First-principles data

An In atom (bonded to 3 O of the surface) of the adsorbed product of the step O-H* + (O)2InMe* → (O)3In* + CH4 (earlier: InMe3 binds at O-H and loses Me as CH4, then the grafted group loses Me as CH4 to another O-H) on OH-terminated amorphous SiO2 (4.1 OH nm⁻²) (coverage 0.69 per nm²) was studied in PBEsol ΔSCF on r2SCAN+rVV10 geometries (remark: not checked against measurements; one small patch, and a learned potential made the glass; the surface is metastable, as it has a lower form; the product may have lower forms), where its In 3d5/2 binding energy shift relative to In bonded to 3 C in gas-phase trimethylindium equals 1.63 eV. Within DFT (PBEsol), the band of the Ge-H stretch of GeH bonded to three Si (one mode per cell) at the reacting site before the step Cl* + H* → HCl(g) (at neighbouring atoms of two dimers in one row (Ge-Cl and Ge-H)) on (001)-oriented silicon (2×1 surface, bare apart from the active site) (2.4 nm² cell) is found to have an ω_harm of 2038 cm^-1. a perovskite cell of 8 SrTiO3 units with 2 of its strontium atoms replaced by barium (one quasi-random cell, stress-free, space group Cm, pseudocubic axes a ≤ b ≤ c) was studied in DFT (PBEsol) (remark: the same calculation in r2SCAN+rVV10 missed its lab check; the cell is polar, so this may be a frozen ferroelectric's response; omits the quantum motion that keeps real SrTiO3 non-polar), where its a-axis soft-mode frequency equals 70 cm^-1, its soft-mode frequency (E ∥ b) equals 87 cm^-1, its c-axis soft-mode frequency equals 87 cm^-1, its ratio of the soft-mode dielectric strength to the ionic permittivity along a equals 0.90, its ratio of the soft-mode dielectric strength to the ionic permittivity along b equals 0.11 and its Δε_soft/ε_ion along c equals 0.11. Within hybrid DFT (HSE06), Al on Hf's site in monoclinic HfO2 (P21/c) (charge 0, spin 1/2, about C1 symmetry, nucleus: Hf with 7 O at 2.04 to 2.29 Å, 2.29 Å from the atom with the most spin) (remark: a lower, rearranged state exists; the isotropic part lacks core polarization) is found to have a ¹⁷⁷Hf isotropic hyperfine parameter a_iso of -14.1 MHz and a ¹⁷⁷Hf anisotropic hyperfine parameter b (A∥ = a + 2b) of -0.72 MHz. Within transition-state theory on r2SCAN+rVV10, the reaction Mo(cht)(CO)3 → Mo(cht)(CO)2* + CO (Mo(cht)(CO)3 = tricarbonyl(cycloheptatriene)molybdenum) at a full inhibitor layer of butylphosphonic acid (bound by BuPO3H2 + OH* → PC4H10O3* + H2O; 5.4 per nm²) on amorphous Al2O3 with 7.2 OH per nm² (1.11 nm² cell, gas at 10 Pa) (remark: not checked against measurements; from a constrained structure, not a true saddle; one patch of a glass that a learned potential made; the reference layer relaxed to a lower form; the slab has a lower form; with estimated vibrations) is found to have a base-10 logarithm of the Arrhenius A factor for reaction from the adsorbed precursor state in s⁻¹ at 250 °C of 11.8 and a log10 of the rate constant from the adsorbed state in s⁻¹ at 250 °C of -117.8. the gas-phase ion-pair formation e⁻ + SnHEt3 → SnEt3⁺ + H⁻ + e⁻ was studied in r2SCAN-D4//ωB97X-D3(BJ) (remark: not checked against measurements), where its 0 K thermochemical limit for the reaction equals 8.57 eV. AgMo6Te6 (C2/m) (r2SCAN structure, axes b < c < a) was studied in LAK + Boltzmann transport with a constant mean free path (remark: not checked against measurements; without dispersion, so weakly bound layers or chains may lie too far apart), where its orbital MR (B ⊥ I, Bλ = 100 T nm, three-axis average) equals 0.53 %, its orbital MR (B ⊥ I, Bλ = 1000 T nm, three-axis average) equals 25 %, its orbital magnetoresistance with field parallel to current (average of three axes, B times mean free path = 100 T nm) equals 0.30 % and its orbital magnetoresistance with field parallel to current (average of three axes, B times mean free path = 1000 T nm) equals 12 %. Within RPBE ΔSCF on r2SCAN+rVV10 geometries, a C atom (in C8H10ORu; bonded to 3 H and C) of reacted RuCpEt(CO)2 (split into C8H10ORu (on Ru) and CO (on Ru)) on bare Ru(0001) slab (coverage 0.99 per nm²) (remark: its lab check passed, but had no case like this; other products may be lower) is found to have a binding energy of the C 1s photoemission line (zero at the Fermi level, calibrated using one measured line) of 284.43 eV. Within PBEsol on r2SCAN geometries, substitutional Cu on the Zr site in amorphous Ni50Zr50 (mean over sites) (remark: not checked against measurements; a learned potential made the glass; only 2 sites gave a value) is found to have a substitution energy relative to bulk Cu and bulk Zr of 0.42 eV. Within LAK on r2SCAN geometries, a Ga atom (bonded to 4 O at 1.85 to 1.89 Å) (the higher in coupling of 2 such) in amorphous In-Ga oxide (In:Ga = 1:5) (defect-free, quenched sample 2) (remark: such values missed their lab check; a learned potential made the glass) is found to have a ⁷¹Ga quadrupole coupling constant (C_Q) of 21.0 MHz. Within r2SCAN on r2SCAN+rVV10 geometries, a surface Mo atom (bonded to 10 Mo, and to C and O of the adsorbate; level with the adsorbate-free surface's top heavy atom; one of 6 alike) beside the adsorbed product of the step Mo(CO)6 → Mo(CO)5* + CO* on bare Mo(110) slab (coverage 0.89 per nm²) (remark: the product may have lower forms) is found to have a Bader atomic charge q(Mo) in the electronic ground state of 0.27 e, a q_Bader(Mo) with the core hole (hole charge included) of -0.17 e and an initial-state ΔBE(Mo 3d5/2) range across like atoms (max − min) of 0.30 eV. wurtzite GaN with 8.33% Lu on the cation sublattice ((0001) film at +3% biaxial strain, one quasi-random Ga44Lu4N48 cell) was studied in DFT (PBEsol) (remark: the same calculation in HSE06 missed its lab check), where its calculated E_gap (counting any defect levels) equals 1.51 eV.